DFT results

We ran HSE06 on V_O near the Al2SiO5/GaN(0001) interface (3.3 Å into the amorphous Al2SiO5 from interface 2, the N face, (000-1), of GaN against Al2SiO5, at a site bonded to 1 Al + 1 Si) (remark: one site in one model; a metastable level; a nearby site is lower; a lower state of another sort isn't counted; this method missed its lab check; includes rebonding) and found that its vertical trap level above E_V of GaN, charge state +1 → 0 is 3.92 eV, its relaxation energy after the vertical transition from charge +1 to 0 is 2.03 eV, its vertical trap level above E_V of GaN, charge state 0 → +1 is -0.22 eV, its relaxation energy after the vertical transition from charge 0 to +1 is 2.10 eV and its mass-weighted distortion ΔQ (+1/0) is 7.9 amu^½ Å.